First-principles data

When Bi₅AsSe₃Te₃ (space group P3m1, trigonal) (+2% biaxial strain in the (0001) plane) is calculated with SevenNet-0+D3(BJ) (machine-learned potential), the energy relative to the unstrained cell is 3.769 meV/atom and the mean in-plane stress, positive in tension is 1.004 GPa.
We ran RPBE on titanium dioxide (space group Fm-3m, cubic) (on the lattice of ZrO2) and found that its mean electron effective mass is 0.98 m_e. In the lab, unstrained TiO2 (anatase, I41/amd) shows an electron mass of 1 m_e (single crystal).
When zirconium carbide (space group R3m, rhombohedral) is calculated with RPBE (remark: doubtful: it includes the strain energy of another functional's geometry), the formation energy is -0.4 eV/atom. As measured, ZrC (Fm-3m) has a formation enthalpy of -45 kcal/mol (298 K).
We ran WC on NiCoMn₂ (space group P4/mmm, tetragonal) and found that its density of states within about 0.2 eV of the Fermi level is 0.817 states/eV per atom, its spin polarisation near the Fermi level is 43.26 % and its largest spin moment on one atom is 3.157 μB.
When MoWGeSi₃ (space group Cm, monoclinic) is calculated with DFT-PBEsol, the shortest distance from Ge to its first shell of neighbours is 2.615 Å and the longest distance from Ge to its first shell of neighbours is 2.669 Å.
When ReTiS₂Se₂ (space group P-6m2, hexagonal) (on the lattice of WReS2Se2) is calculated with DFT-PBEsol, the net magnetic moment is 0.0 μB/atom.
When HfZr2O6 (space group P-3m1) (at 4 GPa) is calculated with optB86b-vdW, the mean electron effective mass is 0.89 m_e.
We ran vdW-DF on Zn₃Ge₃P₄Cl₄ (space group Imm2, orthorhombic) and found that its calculated smallest direct gap is 0.430 eV.
When InSc₃N₄ (space group Pm-3m, cubic) is calculated with DFT-HSE06, the calculated smallest direct gap is 1.756 eV.
We ran DFT-r2SCAN on W₂TaMoN₄ (space group P2/m, monoclinic) (at 2.5 GPa) and found that its density of states within about 0.2 eV of the Fermi level is 0.462 states/eV per atom.
When YAgO₂ (space group R-3m, rhombohedral) (on the lattice of KYO2) is calculated with DFT-PBEsol, the calculated band gap is 0.9 eV.
When Hg₅LiO₃F₅ (space group R3m, rhombohedral) is calculated with vdW-DF2, the volume is 17 Å³/atom.
We ran DFT-r2SCAN on MnRu2Co (space group Imm2) and found that its density of states within about 0.2 eV of the Fermi level is 0.932 states/eV per atom, its mean Fermi velocity is 3.001 10⁵ m/s, its spin polarisation near the Fermi level is -7.06 % and its largest spin moment on one atom is 3.215 μB.
We ran DFT-PBEsol on HgInH₂O₂ (space group C2, monoclinic) and found that its density is 7.420 g/cm³, its mean distance to the nearest neighbour is 1.457 Å, its lattice constant b is 6.618 Å, its lattice constant c is 2.818 Å, its β of the conventional cell is 92.59 ° and its mean distance from the Hg site to its 2 nearest neighbours is 2.579 Å.
When Nb₂GeSn (space group P-6m2, hexagonal) is calculated with DFT-PBEsol, the formation energy is 1.0 eV/atom.
We ran DFT-PBEsol on MoSnS4 (space group P-4m2) and found that its density of states within about 0.2 eV of the Fermi level is 0.797 states/eV per atom.
When Ag₃V₄LaO₁₂ (space group C2/m, monoclinic) is calculated with DFT-r2SCAN, the largest spin moment on one atom is 0.780 μB.
We ran DFT-PBEsol on tin dioxide (space group P4₂/nmc, tetragonal) and found that its mean electron effective mass is 0.15 m_e. Experimentally, SnO2 (P42/mnm) has an electron mass of 0.3 m_e (density-of-states).
We ran rev-vdW-DF2 on PbSi4C2Ge3 (space group R3m) (-2.4% biaxial strain in the (0001) plane) and found that its volume is 17 Å³/atom.
When tantalum diarsenide (space group C2/m, monoclinic) is calculated with DFT-PBEsol, the volume is 18 Å³/atom.
When LiC (space group Fm-3m) is calculated with DFT-PBEsol, the density is 1.694 g/cm³, the mean distance to the nearest neighbour is 2.102 Å, the lattice constant a is 4.204 Å and the shortest distance from Li to another atom is 2.102 Å. In the lab, LiC (orthorhombic, Immm) shows a density of 1.31 g/cm³ (X-ray).
When Sc3TiN4 (space group Pm-3m) (+3% uniaxial strain along [111]) is calculated with DFT-PBEsol, the lattice constant a is 4.421 Å, the density is 4.593 g/cm³, the mean distance to the nearest neighbour is 2.210 Å, the shortest distance from Sc to its first shell of neighbours is 2.210 Å, the longest distance from Sc to its first shell of neighbours is 2.210 Å and the mean transverse strain is -0.530 %.
We ran MACE-MPA-0 (machine-learned potential) on Mg₄CdSeTe₄ (space group R-3m, rhombohedral) and found that its lowest optical phonon at the zone centre (negative if imaginary) is 30.11 cm⁻¹.
When D019 Ti3Sn (space group P63/mmc) is calculated with DFT-PBE, the density of states within about 0.2 eV of the Fermi level is 1.022 states/eV per atom.